Ta at the symmetric (101̄2)[12̄10] tilt GB in Ru (hcp) (solute concentration per unit boundary area: 1.46 nm⁻²) was studied in RPBE (remark: the same calculation in r2SCAN missed its lab check), where its minimum segregation energy over all sites, relative to the most stable bulk Ru site (negative if bound) equals -0.48 eV.